Computed values

crystal  symmetry  case  functional  remark  result
3C-SiC  -  F at the C position (F$_{\mathrm{C}}$), charge state +1, F relaxed off-center  r2SCAN + T-matrix  not checked against measurements; the defect's scattering is probably a little low; a charged defect's resonance can depend on the cell's size; its structure depends on the supercell's size  f$_{res}$,min from the phonon scattering phase shifts, sharp or broad resonance 5.4 THz
aqueous hydrolysis of the silicon model compound SiH$_2$(SiH$_3$)-SiH$_3$ at the Si-Si bond  -  no-adduct direct mechanism, +1 explicit H2O, neat water  DLPNO-CCSD(T)/CBS//B3LYP-D4 plus ωB97M-V/SMD solvation  this method missed its lab check  overall free-energy barrier ΔG‡ (25 °C, largest climb from the reactants or any earlier minimum) 172.7 kJ mol⁻¹; log10(k$_{Eyring}$/s⁻¹) per bond at 25 °C in pure water -17.5
the gas-phase oxidative addition Ni(CO)3 + SiHCl3 → NiH(SiCl3)(CO)3  -  -  PBE0-D3(BJ)//ωB97X-D3(BJ)  the same calculation in ωB97M-V missed its lab check on transition metals' reaction enthalpies; the bond is only partly broken in the product  reaction enthalpy ΔH$_r$ (298 K) -29.9 kJ mol⁻¹
second transition state in the aqueous cleavage of the Si-N bond of Si(NHSiH3)2(OH)-NHSiH3 (a cluster model of silicon nitride) by F⁻ with NH4⁺  -  3 further explicit waters, etchant at 1 mol/L, its parts already together, associative path; at this point: H transfer  ωB97M-V/SMD//B3LYP-D4  -  Wiberg index of the scissile Si–N bond to the leaving group 0.57; intrinsic atomic orbital (IAO) charge on the Si center 1.77 e; IAO atomic charge on the departing N atom -1.03 e
SiO$_2$/Si$_{0.75}$Ge$_{0.25}$(001) strained to Si  -  Si dangling bond (backed by two Si and one Ge, a model of the Pb1 centre) with N in place of the Si near the interface, located in Si$_{0.75}$Ge$_{0.25}$, interface 1 at a distance of 1.0 Å  DFT-HSE06  one site in one model  integrated spin density in charge state 0 0.00 Bohr magnetons; N–Si bond length, the shortest bond of the N atom, in charge state 0 1.744 Å; intrinsic atomic orbital (IAO) partial charge of N in charge state 0 -1.00 e
BN  F-43m  Au on B's site  r2SCAN with HSE06 band edges  not converged with the cell's size; spin-orbit coupling matters here, and is left out; less sure for a partly filled d or f shell; the host's gap may be too narrow  double acceptor level (-/2-) above E$_v$ 3.90 eV; double acceptor level (-/2-) below E$_c$ 1.89 eV
clean tantalum (110) surface  -  ordered monolayer of the phosphonic acid C12H11O3P (R-PO(OH)2 → RPO3H* + ½ H2, R = biphenyl-4-yl), coverage 5.21 molecules nm⁻², 2 per surface cell  BEEF-vdW on rev-vdW-DF2 geometries  not checked against measurements  bare-substrate work function 5.01 eV
vapor-phase oxidative addition (OA) step Ru(CH$_2$CHCHCH$_2$)(CO)$_2$ + HBr → RuH(CH$_2$CHCHCH$_2$)Br(CO)$_2$  -  -  PW6B95-D3(BJ)//ωB97X-D3(BJ)  the same calculation in ωB97M-V missed its lab check on transition metals' reaction enthalpies; a species has a lower, rearranged form  reaction enthalpy ΔH$_r$ (298 K) -113.4 kJ mol⁻¹
the aqueous oxidation of the Ge-H bond of GeH(GeH3)(OH)-H (a cluster model of germanium) by H2O2  -  3 further explicit waters, etchant at 1 mol/L, multistep oxidation  ωB97M-V/C-PCM//B3LYP-D4  this method missed its lab check; ωB97M-V's barriers for Ge and SiGe are far above those from measured etch rates  overall free-energy barrier ΔG‡ (25 °C, largest climb from the reactants or any earlier minimum) 160.7 kJ mol⁻¹; log10 of the Eyring rate constant per bond (s⁻¹) at 25 °C and 1 M etchant -15.4
Hf-N bond-breaking reaction in wet etching of an oxidized hafnium nitride surface (modeled as the cluster HfF$_3$-NH$_2$) by aqueous HF$_2$⁻  -  3 additional explicit waters, etchant concentration 1 mol/L, via initial coordination of the entering group to the metal  r2SCAN-D4/SMD//B3LYP-D4  this method missed its lab check; includes the metal's uptake of water; the metal may hold too few waters  Gibbs energy ΔG of the post-reactive complex relative to the reactants at infinite separation (25 °C) -232.7 kJ mol⁻¹
TiO$_2$(101) (anatase, clean surface)  -  C atom (in C5HF6O2; bonded to O and 2 C; one of 2 alike) of reacted hexafluoroacetylacetone (enol) (split into C5HF6O2 (on Ti) and H (on O)), areal coverage of 0.86 per square nanometer  HSE06 ΔSCF on r2SCAN+rVV10 geometries  not checked against measurements; other products may be lower; less sure, as electrons probably drifted into a level that the hole pulls down  core-level C 1s binding-energy shift (relative to C bonded to O and 2 C in gaseous Hhfac, a mean over 2 such atoms) -1.44 eV
clean gold (111) surface  -  ordered monolayer of the alcohol C8H18O (R-OH → RO* + ½ H2, R = octyl), coverage 3.92 molecules nm⁻², 2 per surface cell  optB88-vdW on rev-vdW-DF2 geometries  not checked against measurements; without the herringbone reconstruction  monolayer formation energy per molecule from the uncoated substrate and the vapor (negative values favorable) 0.01 eV
Si$_2$N$_2$O  -  recoil event initiated on the oxygen sublattice, sinoite, lattice axes ordered c < b < a, site with 2 bonds to Si, 200-atom cell, 0 K, primary knock-on directed roughly 3° off [100], 18° from the nearest bond direction, line passing 0.5 Å from the Si atom 1.6 Å ahead  r2SCAN molecular dynamics  -  maximum PKA displacement at a recoil energy of 11.9 eV 1.22 Å; maximum PKA displacement at a recoil energy of 14.3 eV 1.43 Å; maximum PKA displacement at a recoil energy of 17.2 eV 1.64 Å; maximum PKA displacement at a recoil energy of 20.6 eV 1.83 Å; maximum PKA displacement at a recoil energy of 24.8 eV 1.94 Å; maximum PKA displacement at a recoil energy of 29.7 eV 2.52 Å
wurtzite GaN  No. 186  defect pair of Ge at the Ga position and a vacancy on the N sublattice (Ge$_{\mathrm{Ga}}$–V$_{\mathrm{N}}$), charge +1, spin 1/2, about C3v symmetry, nucleus: Ga with 3 N at 1.94 Å, 3.19 Å from the atom with the most spin, mean of 3 alike  PBEsol on HSE06 geometries  -  ⁶⁹Ga quadrupolar coupling constant C$_Q$ 44.0 MHz; site spin magnetisation (Voronoi-cell integration) 0.085 electrons
germanium (100)-(2×1) whose dimers each hold one OH and one hydrogen, all OH on the same side of the row, after 0.8 OH per nm² are replaced by fluorine  -  1.28 nm² surface cell  HSE06//r2SCAN+rVV10  r2SCAN+rVV10 missed its lab check on level shifts  vacuum-referenced VBM of the slab's upper half -5.54 eV; LUMO energy of the top half of the slab with respect to the vacuum level -3.79 eV
beta-Si$_3$N$_4$  No. 176  vanadium at the Si position, charge 0, spin 1/2, about Cs symmetry, nucleus: Si with 4 N at 1.71 to 1.74 Å, 2.96 Å from the atom with the most spin, mean of 2 alike  DFT-HSE06  -  site spin magnetisation (Voronoi-cell integration) 0.005 electrons; PAW-sphere s spin population of the atom 0.002 electrons; p-orbital spin population in the atom's PAW sphere 0.004 electrons
gas-phase ligand-exchange reaction VCl$_4$ + SiH$_3$N(CH$_3$)$_2$ → V(N(CH$_3$)$_2$)Cl$_3$ + SiH$_3$Cl  -  -  transition-state theory with Eckart tunneling on PBE0-D3(BJ)//ωB97X-D3(BJ)  not checked against measurements  log10 of the high-pressure-limit rate constant (cm³ molecule⁻¹ s⁻¹) at 100 °C -18.9; log10 of the high-pressure-limit rate constant (cm³ molecule⁻¹ s⁻¹) at 200 °C -18.2; log10 of the high-pressure-limit rate constant (cm³ molecule⁻¹ s⁻¹) at 300 °C -17.7; log10 of the high-pressure-limit rate constant (cm³ molecule⁻¹ s⁻¹) at 400 °C -17.4
zincblende Al$_{0.75}$Sc$_{0.25}$N containing substitutional Ca (4.17 at.%, cation basis) and O (4.17 at.%, anion basis)  -  no applied stress, one SQS realization with cell contents Al$_{34}$Sc$_{12}$Ca$_2$N$_{46}$O$_2$  HSE06 on r2SCAN+rVV10 geometries  not checked against measurements  highest occupied level relative to that of the wurtzite phase, aligned at the anions -0.10 eV; ΔE$_c$ relative to wurtzite (anion-aligned) -0.83 eV
a-In–Ga–Zn–O with cation ratio In:Ga:Zn = 1:4:1  -  Zn atom (bonded to 5 O; 3.80 Å from the defect) at interstitial H (charge +1; as a hydroxyl; nearest metals Zn at 2.5 Å, Ga at 2.5 Å, Ga at 2.6 Å, Zn at 2.6 Å and Ga at 2.7 Å)  HSE06 on r2SCAN geometries  such values missed their lab check; a learned potential made the glass; the sign means little, as η is near 1  ⁶⁷Zn quadrupole coupling constant (C_Q) 10.9 MHz
Ga-substituted Pbca Hf$_{0.5}$Zr$_{0.5}$O$_2$ (antipolar orthorhombic), Ga/(all cations) = 12.5%, compensating O vacancy site fraction = 3.12%  -  +2% biaxial strain relative to the polar phase's (001) plane, lowest-energy orientation for this phase, one Hf$_{14}$Zr$_{14}$Ga$_4$O$_{62}$ SQS cell  r2SCAN+rVV10  -  Ga effective coordination number 5.5; mean bond length at Ga sites 2.028 Å; Hf effective coordination number 6.4; mean bond length at Hf sites 2.130 Å; Zr effective coordination number 6.6; mean bond length at Zr sites 2.157 Å
one C atom on freestanding h-BN monolayer with a 4-atom nanopore (one B and its 3 nearest neighbours missing)  -  -  RPBE-D3(0) on r2SCAN+rVV10 geometries  r2SCAN+rVV10 missed the one such barrier measured; bonds of the sheet break open; the top is no saddle, but the path's highest minimum; partly strain, at r2SCAN+rVV10's lattice constant  energy of the penetration transition state with respect to the isolated atom -5.38 eV; penetration TS energy referenced to an adatom on the defect-free sheet -4.35 eV
CO$_2$ on Si(100)-(2×1) with each dimer atom capped by a single F  -  coverage 0.85 per nm², reacted: 1 of its O on 1 Si, its C on 1 Si, inserted into a surface bond, and in the surface 1 Si-Si bond opened  HSE06-D3//r2SCAN+rVV10  not checked against measurements; other products may be lower  E$_{ads}$ for reactive adsorption from the gas phase (negative if exothermic) -0.53 eV
clean β-Ga$_2$O$_3$(010)  -  ordered monolayer of the amine C12H27N (R-NH2 → RNH2*, R = dodecyl), coverage 2.91 molecules nm⁻², 2 per surface cell  rev-vdW-DF2  includes a rearrangement of the surface  number of gauche defects in the tails 0 per cell; mean number of surface anchoring bonds 1 per molecule; average length of the bonds between the molecule's nitrogen and surface gallium 2.05 Å
SnO$_2$(110) (rutile), hydroxylated, with 4.7 terminal OH/nm² and 4.7 bridging OH/nm²  -  F atom (in F5W; bonded to W) of the adsorbed product of the step O-H* + WF6 → O-WF5* + HF, areal coverage of 0.78 per square nanometer  r2SCAN+rVV10  the product may have lower forms  r(F-W) 1.87 Å; vertical distance above the highest heavy atom of the adsorbate-free surface 3.6 Å